| compound | space group | system | method | remark | result |
|---|---|---|---|---|---|
| Si2GeSn | P-6m2 | +2.4% biaxial strain in the (0001) plane | r²SCAN | - | electronic density of states near the Fermi level (within about 0.2 eV) 0.115 states/eV per atom |
| TaNbAl6 | C2/m | - | GGA-PBEsol | - | electronic density of states near the Fermi level (within about 0.2 eV) 0.139 states/eV per atom |
| scandium nickel oxide ScNiO3 | P4mm, #99 | with the lattice vectors of ScFeO3 | LDA | - | electronic density of states near the Fermi level (within about 0.2 eV) 0.347 states/eV per atom; spin polarization ratio near the Fermi energy -29.06 %; maximum spin magnetic moment on a single atom 0.645 Bohr magnetons |
| intermetallic NiCu2Al2 | R3m, #160 | with the lattice vectors of AgCu2Al2 | GGA-PBEsol | - | electronic density of states near the Fermi level (within about 0.2 eV) 0.513 states/eV per atom; directionally averaged bare plasma frequency 5.595 eV; unscreened plasma energy in the basal plane 5.681 eV; c-axis unscreened plasma energy 5.418 eV; direction-averaged ρλ 9.900 10⁻¹⁶ Ω m²; basal-plane ρλ 8.877 10⁻¹⁶ Ω m² |
| Pb3Ge2Si | P3m1, #156 | at 1 GPa | PBE+D3(BJ) | - | electronic density of states near the Fermi level (within about 0.2 eV) 0.143 states/eV per atom |
| TiTaGe2Si2 | F222 | - | PBE+SOC | - | electronic density of states near the Fermi level (within about 0.2 eV) 0.289 states/eV per atom |
| scandium monoselenide | Fm-3m, #225 | with the lattice vectors of ScS | GGA-PBE | - | electronic density of states near the Fermi level (within about 0.2 eV) 0.508 states/eV per atom; Fermi velocity averaged over the Fermi surface 7.464 10⁵ m/s |
| intermetallic Ta2GaAl | Pmmm, #47 | biaxial ε_∥ = -1.5%, (001) plane | GGA-PBEsol | - | electronic density of states near the Fermi level (within about 0.2 eV) 0.390 states/eV per atom; Fermi velocity averaged over the Fermi surface 5.739 10⁵ m/s; energy relative to the unstrained structure 9.383 meV per atom; average in-plane stress (σ_xx + σ_yy)/2 (tensile > 0) -6.086 GPa |
| SbGaSe2Te | C2/m, #12 | - | r2SCAN+D3(BJ) | - | electronic density of states near the Fermi level (within about 0.2 eV) 0.275 states/eV per atom |
| intermetallic TiMo | Cmmm, #65 | - | GGA-PBEsol | - | electronic density of states near the Fermi level (within about 0.2 eV) 1.208 states/eV per atom; Fermi velocity averaged over the Fermi surface 4.409 10⁵ m/s |
| Ba2BiNbO6 | P4/mmm | - | r2SCAN+rVV10 | - | electronic density of states near the Fermi level (within about 0.2 eV) 0.127 states/eV per atom |
| CSi3 | P3m1, #156 | - | GGA-PBEsol | - | electronic density of states near the Fermi level (within about 0.2 eV) 0.251 states/eV per atom; Fermi velocity averaged over the Fermi surface 5.561 10⁵ m/s; G_H 56.73 GPa; Hill-averaged Young's modulus 144.9 GPa; second-order elastic constant C11 143.7 GPa; second-order elastic constant C12 52.02 GPa |
| intermetallic CuInBi | I4mm, #107 | - | r2SCAN+rVV10 | doubtful | electronic density of states near the Fermi level (within about 0.2 eV) 0.393 states/eV per atom; Fermi velocity averaged over the Fermi surface 9.155 10⁵ m/s |
| intermetallic Fe2RuPd2Ni3 | Pmm2, #25 | biaxially strained by +1.5% in the (010) plane, cell otherwise fixed | GGA-PBE | - | electronic density of states near the Fermi level (within about 0.2 eV) 1.046 states/eV per atom; spin polarization ratio near the Fermi energy -17.82 %; maximum spin magnetic moment on a single atom 3.094 Bohr magnetons; energy relative to the unstrained structure 6.400 meV per atom; average in-plane stress (σ_xx + σ_yy)/2 (tensile > 0) 5.603 GPa |
| ruthenium silicide RuSi2 | Fm-3m, #225 | - | rSCAN | - | electronic density of states near the Fermi level (within about 0.2 eV) 0.697 states/eV per atom; Fermi velocity averaged over the Fermi surface 5.978 10⁵ m/s |
| hafnium titanium nitride HfTiN2 | P4/mmm, #123 | biaxial ε_∥ = +1%, (100) plane | r²SCAN | - | electronic density of states near the Fermi level (within about 0.2 eV) 0.399 states/eV per atom; Fermi velocity averaged over the Fermi surface 7.547 10⁵ m/s |
| Nb2CAl | P6_3/mmc, #194 | with the lattice vectors of Nb2CSn | GGA-PBE | - | electronic density of states near the Fermi level (within about 0.2 eV) 0.477 states/eV per atom |
| LiY3Pd2Zn2 | R-3m | - | revPBE | - | electronic density of states near the Fermi level (within about 0.2 eV) 1.030 states/eV per atom |
| Ti2GeSi3 | C2, #5 | biaxial ε_∥ = -1.5%, (001) plane | GGA-PBE | - | electronic density of states near the Fermi level (within about 0.2 eV) 0.370 states/eV per atom |
| tantalum tungsten sulfide TaWS4 | - | 2D form, uniaxial Δa/a_0 = +1.5%, with a the shortest lattice vector | GGA-PBE | - | electronic density of states near the Fermi level (within about 0.2 eV) 0.393 states/eV per atom; energy relative to the unstrained structure 2.569 meV per atom; σ_2D (uniaxial, tensile positive) 1.738 N/m |
| Hg2CrO4 | I4/mmm | - | GGA-PBEsol | - | electronic density of states near the Fermi level (within about 0.2 eV) 0.342 states/eV per atom; spin polarization ratio near the Fermi energy 17.56 %; maximum spin magnetic moment on a single atom 0.790 Bohr magnetons |
| intermetallic RhIr2 | P-3m1, #164 | - | GGA-PBE | - | electronic density of states near the Fermi level (within about 0.2 eV) 1.041 states/eV per atom; Fermi velocity averaged over the Fermi surface 6.033 10⁵ m/s |
| MoVP2I2 | P-6m2, #187 | - | LDA | - | electronic density of states near the Fermi level (within about 0.2 eV) 1.038 states/eV per atom; spin polarization ratio near the Fermi energy 45.20 %; maximum spin magnetic moment on a single atom 1.278 Bohr magnetons |
| intermetallic TaNbGa6 | P4/mmm, #123 | biaxial ε_∥ = +3%, (001) plane | LDA | - | electronic density of states near the Fermi level (within about 0.2 eV) 0.219 states/eV per atom |